Calculated properties

PBEsol predicts that NpSi (P21/m) (ε_biax = +1.5% in the (100) plane) (remark: doubtful: this method may have relaxed the cell to another structure than the given one) has a lattice parameter along the a axis of 4.775 Å, a b-axis length of 3.634 Å, a cell length c of 8.728 Å, a theoretical density of 11.63 g/cc, a mean nearest-neighbour distance of 2.647 Å and a min. Np–1NN distance of 2.856 Å.
r²SCAN predicts that ScHfN (P-6m2) (at 10 GPa) has a density of states N(E) averaged over approximately E_F ± 0.2 eV of 0.329 states/eV per atom.
BLYP gives ordered Hf1.5Ti0.5Fe (Amm2) (at the lattice parameters of Hf3TiRu2) a magnetic moment per atom of 0.22 Bohr magnetons per atom.
MS2 predicts that PbBiSe2F (P4/nmm) (on the lattice of BaBiSe2F) has a computed bandgap energy of 0.89 eV.
DD-r2SCANH gives tribarium tungstate (Fm-3m) (at 10 GPa) a computed bandgap energy of 4.82 eV.
r²SCAN predicts that CoNi5O8 (F-43m) has a density of states N(E) averaged over approximately E_F ± 0.4 eV of 0.788 states/eV per atom, a DOS spin polarization near E_F of 26.23 % and a max. atomic spin moment m_s of 2.406 μ_B.
r²SCAN gives palmierite-type barium orthovanadate (-1% strain applied along the [1-100] axis) a median optical transition energy of 7.996 eV, a strain energy per atom of 0.511 meV/atom and a σ (uniaxial, tension positive) of -0.836 GPa.
PBEsol gives Y3Ru2In (P4/mmm) (+2% strain applied along the [100] axis) a density of states N(E) averaged over approximately E_F ± 0.2 eV of 0.532 states/eV per atom, a strain energy per atom of 2.899 meV/atom and a σ (uniaxial, tension positive) of 2.231 GPa.